Simulation summary

HSE06 (partly with r2SCAN force constants) + T-matrix and Boltzmann transport predicts that germanium incorporated on the arsenic sublattice in cubic boron arsenide (charge -1, no free-carrier scattering, 1e20 defects/cm³) (remark: the same calculation in r2SCAN missed its lab check on dopants that give free carriers; the change in the bonds probably reaches beyond the atoms calculated) has a phonon thermal conductivity at room temperature with the defect's mass mismatch but unchanged force constants of 1540 W m⁻¹ K⁻¹ and a lattice thermal conductivity at room temperature with defect scattering from force-constant changes only of 806 W m⁻¹ K⁻¹.
HSE06-D3//r2SCAN+rVV10 predicts that Cl2 adsorbed on a free monolayer of h-BN (coverage 0.74 per nm², intact) (remark: not checked against measurements) has an electronic adsorption energy ΔE_ads, exothermic negative of -0.21 eV.
DFT (r2SCAN) gives a Ga atom (neighbours O at 1.83, 1.84 and 1.92 Å; H at 1.62 Å; nearest metal In at 3.08 Å; 1.62 Å from the defect) at an O vacancy holding one H (charge +1; as H on metal; the missing O was bonded to 2 In and 1 Ga; nearest metals Ga at 1.8 Å, In at 2.2 Å, In at 3.0 Å, Ga at 3.7 Å and Ga at 3.7 Å) in amorphous InGaZnO4 (remark: not checked against measurements; a learned potential made the glass; without the cell's charged background, about 0.2 eV higher per unit of positive charge; with the core hole its sign may differ) a ΔEB(Ga 1s, initial state) with respect to the pristine-film Ga average of 0.44 eV and a Ga 1s BE shift (initial state only, same atom, defective minus pristine) of 0.46 eV.
rev-vdW-DF2 predicts that RuCp2 adsorbed on Ru(0001) precovered with 3.8 NH per nm² (1.59 nm² cell) has a q_Bader(ads) of 0.00 e, an adsorption-induced work function change of -0.22 eV and a maximum harmonic vibrational wavenumber of the adsorbate of 3149 1/cm.
DD-r2SCAN + one-dimensional multiphonon theory with HSE06 coupling predicts that sodium incorporated on the hafnium sublattice in monoclinic hafnium dioxide (net spin 1 μB at charge -2 and 0 μB at charge -3) (remark: one charge is never the lowest (negative U); the carrier changes its orbital on the way; the host also self-traps holes; from an extrapolated curve; other routes probably dominate; such values missed their lab check badly, and real capture can be far faster) has a direct MPE hole capture cross section at room temperature (initial charge -3) of 1.6e-15 cm².
transition-state theory on rev-vdW-DF2//r2SCAN+rVV10 predicts that the reaction C-H* + RuO4 → C-(RuO4·H)* at a full inhibitor layer of acetic acid (bound by AcOH + OH* → C2H3O2* + H2O; 0.7 per nm²) on SiOCH, modeled as methylated amorphous SiO₂ with 2.8 Si-CH₃ and 1.4 OH per nm² (1.45 nm² cell, gas at 10 Pa) (remark: not checked against measurements; one patch of a glass that a learned potential made; the product can fall back, so it assumes a further step that takes 1 s; the slab may have a lower form; with estimated vibrations) has a log10(net TOF / s⁻¹) at 150 °C, without competing reactions of -8.8, a log10(net TOF / s⁻¹) at 250 °C, without competing reactions of -7.8 and a log10(net TOF / s⁻¹) at 350 °C, without competing reactions of -8.6.
harmonic transition-state theory on r2SCAN+rVV10//rev-vdW-DF2 gives the decomposition of adsorbed Ni(CO)₄ to adsorbed Ni(CO)₃ and CO over Ni/Si-terminated NiSi(111) with 5.2 preadsorbed silicon atoms per square nanometer (1.16 nm² cell) (remark: the same calculation in rev-vdW-DF2 missed its lab check on clean surfaces' barriers; the surface itself rearranges; an adsorbed state may be short-lived; the barrier may be far too high, as the top wasn't joined to the reactant; no saddle, as the path falls straight to the products) a log10 k_fwd (s⁻¹) at 200 °C of 10.8, a log10 k_fwd (s⁻¹) at 300 °C of 11.6 and a log10 k_fwd (s⁻¹) at 400 °C of 12.2.
r2SCAN ΔSCF on r2SCAN+rVV10 geometries predicts that a Si atom (bonded to 2 H and 2 Cl, and to 3 Mo of the surface) of intact adsorbed SiH2Cl2 on bare Mo(110) (coverage 0.89 per nm²) (remark: not checked against measurements; at best metastable, as a reacted form is lower) has a Si 2p3/2 CLS (reference: Si bonded to 2 H and 2 Cl in SiH₂Cl₂ gas, adsorbate-free surface WF added) of -3.18 eV, an initial-state ΔBE of Si 2p3/2 (reference: Si bonded to 2 H and 2 Cl in SiH₂Cl₂ vapor, work function of the adsorbate-free surface added) of 0.17 eV and a final-state (screening) part of the Si 2p3/2 shift (relative to Si bonded to 2 H and 2 Cl in gaseous SiH2Cl2, after adding the adsorbate-free surface's work function) of -3.35 eV.